crystal & space group & case & functional & mean nearest-neighbour distance [Å] & average distance from the Pd site to its 12 nearest neighbors [Å] \\
\hline
Ga$_2$TlLa$_3$Pd$_3$ & P3 & at the lattice parameters of Mg$_3$La$_3$TlGa$_2$ & DFT-PBE & 2.767 & 3.459 \\